Computed values

formula & case & functional & remark & result \\
\hline
S solute at the Σ9(114)[1-10] STGB in fcc Cu & 1 solute atom per 1.08 nm² & r2SCAN meta-GGA & not checked against measurements & free-surface segregation energy from a substitutional site in bulk Cu (negative if bound) (solute at its most stable site on either fracture surface) -2.55 eV \\
S at the coincidence interface of Cu(001) with TiN(001) & one solute atom per 0.83 nm², matched at 13:9 surface cells, rotated by 33.7°, TiN strained by 1.5% and 1.5% & r2SCAN meta-GGA & not checked against measurements; an idealized interface, with no sites tried inside the TiN & free-surface segregation energy from a substitutional site in bulk Cu (negative if bound) (solute on the Cu fracture surface) -3.52 eV \\
Re segregant at the coincidence interface between Cu(111) and β-Si$_{3}$N$_{4}$(0001) & Γ = 1/0.50 atoms/nm², 9:1 interface supercell, twisted by 0°, Si$_{3}$N$_{4}$ lattice strained -0.3% and -0.3% & r2SCAN meta-GGA & not checked against measurements; an idealized interface, with no sites tried inside the Si3N4; the conductor would break within itself first; the fracture surfaces are metastable; includes a transfer of charge that parted faces wouldn't have & free-surface segregation energy from a substitutional site in bulk Cu (negative if bound) (solute on the Si3N4 fracture surface) 0.06 eV \\
Cl at the Cu(111)/Ta-terminated rock-salt TaN(111) coincidence interface & Γ = 1/0.72 atoms/nm², 13:9 interface supercell, twisted by 13.9°, TaN lattice strained -2.3% and -2.3% & r2SCAN meta-GGA & not checked against measurements; an idealized interface, with no sites tried inside the TaN; the partner has distorted; the conductor would break within itself first & free-surface segregation energy from a substitutional site in bulk Cu (negative if bound) (solute on the TaN fracture surface) -5.52 eV \\